Simulation summary

According to HSE06 hybrid DFT, AlCu2InS2Se2 in P1, #1 has a calculated least direct gap of 1.73 eV and a calculated band gap with spin-orbit coupling of 1.72 eV. At the the study of a defect (r2SCAN+rVV10, along one configuration coordinate) level, a Tl_Mg center in CdMgSe2 in P-4m2, #115 shows a width of the defect's emission band at half its height, at 300 K of 0.40 eV and a defect's Huang-Rhys factor of 27.9. According to r2SCAN meta-GGA, the BiCaIn2 (001) surface in P4/mmm, #123 has an adsorption energy of whole H2O in r2SCAN of -0.76 eV. According to r2SCAN meta-GGA, the AgAlMg2 (001) surface in Cmcm, #63 (remark: on (001), nearest to Ag and Mg) has a barrier to splitting gaseous H2 in r2SCAN of 0.697 eV and a transition-state energy for splitting H2 in r2SCAN of 0.70 eV. At the r2SCAN meta-GGA level, AlSi31C32 in P-43m (no spin) shows a density of 3.21 g/cm³, a cohesive energy of 6.39 eV/atom and a states at Fermi level of 0.149 per eV per atom. At the r2SCAN meta-GGA level, YSiO in P4/nmm (remark: with most of the surface rearranged) shows an elongation of the equilibrium shape of 1.37, a flatness of the equilibrium shape of 1, a share of the equilibrium shape on its main form of face of 99 %, a mean surface energy of the equilibrium shape of 0.56 J/m², a formation energy of a 5 nm particle of -2.126 eV per atom and a sphericity of the equilibrium shape of 0.83. At the r2SCAN+rVV10 level, the (011) surface of BaYCuS3 in Cmcm shows a surface energy of 0.7 J/m². According to r2SCAN+rVV10, Mn5Ge3 in P63/mcm has a formation energy of -0.2 eV per atom.